* Ca3Mg2In (Cmmm): r2SCAN meta-GGA volume-normalized absorption cross section of a small nanosphere in water (400–700 nm) 28 μm²/μm³, volume-normalized absorption cross section of a small nanosphere in water (700–1350 nm) 9.0 μm²/μm³